Computed values

DFT (r2SCAN) predicts that TaSiC2 (P-4m2) (on the lattice of VSiC2) has a DOS at E<sub>F</sub> of 0.478 states/eV per atom and a Fermi velocity averaged over the Fermi surface of 4.487 10⁵ m/s. DFT-PBEsol predicts that TlInAsBr (Fmmm) (+1% biaxial strain in the (100) plane) has a DOS at E<sub>F</sub> of 0.197 states/eV per atom, an E<sub>strain</sub> of 0.288 meV per atom and a direction-averaged in-plane stress σ<sub>ip</sub> (positive for tension) of 0.365 GPa. DFT (LDA) predicts that SnZnTe2 (Pmmn) (at 4 GPa) has a DOS at E<sub>F</sub> of 0.329 states/eV per atom. WC gives LuAuSn (P63mc) (at 3 GPa) a DOS at E<sub>F</sub> of 0.145 states/eV per atom.